| Crystal | Symmetry | Functional | Offset of the lowest direct gap above the band gap computed with DD-r²SCANH [eV] |
|---|---|---|---|
| Ba2AsBr | R-3m | DD-r2SCANH with spin-orbit coupling | 0.01 |
| In1 Mg2 O6 Sb1 | R3 | DD-r2SCANH with spin-orbit coupling | 0.10 |
| Al1 I1 O1 | Pmmn | DD-r2SCANH with spin-orbit coupling | 0.00 |
| Br3 Cs1 | R-3m | DD-r2SCANH with spin-orbit coupling | 0.20 |
| Br3 Rb1 | R-3m | DD-r2SCANH with spin-orbit coupling | 0.29 |
| α-AgGaO2 | - | DD-r2SCANH with spin-orbit coupling | 1.38 |
| Ta(TeO3)2Cl | R-3m | DD-r2SCANH with spin-orbit coupling | 0.00 |
| tetragonal Na2ZnSnS4 | - | DD-r2SCANH with spin-orbit coupling | 0.00 |
| Al3 Cl1 Ge3 O12 Tl4 | P-43n | DD-r2SCANH with spin-orbit coupling | 0.00 |
| Ca2 In1 Nb1 O6 | P21/c | DD-r2SCANH with spin-orbit coupling | 0.21 |
| RbNa2Nb3O9 | Amm2 | DD-r2SCANH with spin-orbit coupling | 0.44 |
| orthorhombic LiMgN | - | DD-r2SCANH | 0.00 |
| N2 O6 Zn1 | R-3 | DD-r2SCANH with spin-orbit coupling | 0.87 |
| RbAuS | Cmcm | DD-r2SCANH with spin-orbit coupling | 0.26 |
| Ca2 O4 Ti1 | Pmc21 | DD-r2SCANH | 0.00 |
| F6 Sb1 Tl1 | R-3 | DD-r2SCANH with spin-orbit coupling | 0.23 |
| KScTe2 | R-3m | DD-r2SCANH with spin-orbit coupling | 0.56 |
| F4 Tl2 Zn1 | I4/mmm | DD-r2SCANH with spin-orbit coupling | 0.02 |
| Al2 Au1 Li1 Te4 | I-4 | DD-r2SCANH with spin-orbit coupling | 0.00 |
| Rb3 Se4 Ta1 | Pnma | DD-r2SCANH with spin-orbit coupling | 0.00 |
| H1 N1 Sr1 | R3m | DD-r2SCANH with spin-orbit coupling | 0.46 |
| Al3 Cl1 Na4 O12 Si3 | P-43n | DD-r2SCANH | 0.00 |
| CsAuF3 | I4/mmm | DD-r2SCANH with spin-orbit coupling | 0.02 |
| Na1 P3 Si2 | Cmc21 | DD-r2SCANH | 0.06 |
| Zn3WN4 | Pmn21 | DD-r2SCANH with spin-orbit coupling | 0.18 |
| I2 Nb1 Se2 | C2/m | DD-r2SCANH with spin-orbit coupling | 0.10 |
| Ce1 La1 O6 Ta1 | P321 | DD-r2SCANH with spin-orbit coupling | 0.04 |
| Hf3 O8 Si1 | Cm | DD-r2SCANH with spin-orbit coupling | 0.26 |
| La3 O7 Sb1 | Cmcm | DD-r2SCANH with spin-orbit coupling | 0.33 |
| Na1 P5 | P21/m | DD-r2SCANH | 0.13 |
| Ca1 O6 V2 | C2/m | DD-r2SCANH | 0.00 |
| PSCl | Ama2 | DD-r2SCANH | 0.43 |